First-principles data

formula, symmetry, system, theory, remark, result
diffusion of the interstitial H along the (110) twin boundary in MnP-type NiSi, -, -, PBEsol, not checked against measurements, segregation energy from the same defect in bulk NiSi (negative if bound) -0.05 eV
F/a-HfO2 at 6.7 F atoms nm⁻², -, "O atom (bonded to C) of intact adsorbed CO2, surface concentration Γ = 0.84 nm⁻²", r2SCAN on r2SCAN+rVV10 geometries, "one small patch, and a learned potential made the glass; the surface is metastable, as it has a lower form; a bond of the surface opens", Bader charge of O (ground state) -1.07 e
gas-phase ligand exchange TiCpCl3 + AlCl3 → TiCl4 + AlCpCl2, -, -, ωB97M-V//ωB97X-D3(BJ), not checked against measurements, "activation enthalpy at 298 K (from separated reactants, singlet path) 90.7 kJ/mol"
TiAlN2, #141, "Br(i) diffusion, direction of highest diffusivity, parallel to the (001) plane, at equilibrium Br replaces one N and pushes it off its site", RPBE + harmonic transition-state theory on rescaled r2SCAN geometries and vibrations, "not checked against measurements; the small cell strains the interstitial, raising its energy; the small cell strains the saddle, raising its energy; one saddle of the network is mostly a move of host atoms, with an assumed prefactor; a lower path may have been missed; most of the impurity would be trapped at vacancies, so a measured diffusivity would be lower", log10 of the diffusivity in m²/s (100 °C) -56.9; log10 of the diffusivity in m²/s (400 °C) -34.9; log10 of the diffusivity in m²/s (800 °C) -24.8; activation energy of diffusion (Arrhenius slope at 400 °C) 3.65 eV; log10 of the diffusion prefactor D0 in m²/s (400 °C) -7.6